Computed values

## ordered TiS1.5Te0.5 [No. 156]
PBE+D3(BJ) results
density: 4.418 g/cm³
mean distance to the nearest neighbour: 2.482 Å
lattice constant a: 3.365 Å
lattice constant c: 12.25 Å
mean distance from the Ti site to its 6 nearest neighbours: 2.520 Å

## CaLa4HgSe8 [I-4]
PBE results
density: 6.313 g/cm³
mean distance to the nearest neighbour: 2.955 Å
lattice constant a: 8.990 Å
lattice constant c: 9.294 Å
mean distance from the Hg site to its 4 nearest neighbours: 2.913 Å

## Ca2TiMoO6 [No. 225]
PBE results
density: 4.410 g/cm³
mean distance to the nearest neighbour: 2.122 Å
lattice constant a: 7.840 Å
mean distance from the Ca site to its 12 nearest neighbours: 2.772 Å

## In2ZnSnO4 [No. 164]
PBEsol results
density: 6.248 g/cm³
mean distance to the nearest neighbour: 2.064 Å
lattice constant a: 3.158 Å
lattice constant c: 14.71 Å
mean distance from the In site to its 2 nearest neighbours: 2.595 Å

## polydymite (Ni3S4), (001) biaxial strain, ε = -1.6%
PBEsol results
density: 5.096 g/cm³
mean distance to the nearest neighbour: 2.166 Å
shortest distance from Ni to its first shell of neighbours: 2.140 Å
longest distance from Ni to its first shell of neighbours: 2.256 Å
strain normal to the (001) plane: 1.607 %
lab value: unstrained Ni3S4 (Fd-3m): density 4.7 g/cm³

## BiTe [No. 194], relaxed from the NiAs structure type
PBE+D3(BJ) results
density: 8.771 g/cm³
mean distance to the nearest neighbour: 3.217 Å
lattice constant a: 4.122 Å
lattice constant c: 8.662 Å
shortest distance from Bi to another atom: 3.217 Å
lab value: BiTe (tsumoite, P-3m1): density 8.16 g/cm³ (natural mineral, directly measured)

## KHgBr3 [No. 161]
PBE results
density: 4.610 g/cm³
mean distance to the nearest neighbour: 2.889 Å
lattice constant a: 7.878 Å
lattice constant c: 19.27 Å
mean distance from the Hg site to its 6 nearest neighbours: 2.881 Å

## MgTi2S2Se2 [No. 12]
PBEsol results
density: 4.399 g/cm³
mean distance to the nearest neighbour: 2.493 Å
lattice constant a: 13.55 Å
lattice constant b: 3.454 Å
lattice constant c: 5.998 Å
β of the conventional cell: 113.1 °

## C15 HfCo2 [Fd-3m], +2% uniaxial strain along [001]
PBE results
density: 11.93 g/cm³
mean distance to the nearest neighbour: 2.564 Å
shortest distance from Hf to its first shell of neighbours: 2.847 Å
longest distance from Hf to its first shell of neighbours: 2.993 Å
mean transverse strain: -0.612 %

## GeO [No. 64]
r²SCAN+rVV10 results
density: 5.037 g/cm³
mean distance to the nearest neighbour: 1.933 Å
lattice constant a: 4.445 Å
lattice constant b: 4.736 Å
lattice constant c: 11.10 Å
mean distance from the Ge site to its 4 nearest neighbours: 2.143 Å

## CaMgNH [C2]
r²SCAN results
density: 2.510 g/cm³
mean distance to the nearest neighbour: 2.180 Å
lattice constant a: 10.19 Å
lattice constant b: 6.432 Å
lattice constant c: 6.411 Å
β of the conventional cell: 90.60 °

## NbCoSn [No. 216], (001) biaxial strain, ε = +1.5%
PBEsol results
density: 8.609 g/cm³
mean distance to the nearest neighbour: 2.569 Å
shortest distance from Co to its first shell of neighbours: 2.569 Å
longest distance from Co to its first shell of neighbours: 2.569 Å
strain normal to the (001) plane: -0.895 %
lab value: unstrained NbCoSn (MgAgAs type, F-43m): density 8.54 g/cm³ (X-ray density)

## AlSb
r²SCAN results
density: 4.179 g/cm³
mean distance to the nearest neighbour: 2.677 Å
lattice constant a: 6.183 Å
mean distance from the Sb site to its 4 nearest neighbours: 2.677 Å
lab value: density 4.218 g/cm³ (sphalerite), a = 6.135 Å (zinc blende)

## Nb2Cd3Bi4 [P-43m]
r²SCAN results
density: 7.976 g/cm³
mean distance to the nearest neighbour: 2.811 Å
lattice constant a: 6.565 Å
mean distance from the Bi site to its 5 nearest neighbours: 2.863 Å

## Ga4NPAs2 [No. 160]
PBEsol results
density: 5.150 g/cm³
mean distance to the nearest neighbour: 2.239 Å
lattice constant a: 3.775 Å
lattice constant c: 37.14 Å
mean distance from the Ga site to its first shell of neighbours: 2.316 Å

## δ′-Ti2N [No. 141]
PBEsol results
density: 4.927 g/cm³
mean distance to the nearest neighbour: 2.030 Å
lattice constant a: 4.106 Å
lattice constant c: 8.775 Å
mean distance from the Ti site to its 3 nearest neighbours: 2.050 Å
lab value: a = 4.144, c = 8.787 Å (δ'); Ti2N (P42/mnm): density 4.91 g/cm³ (X-ray density)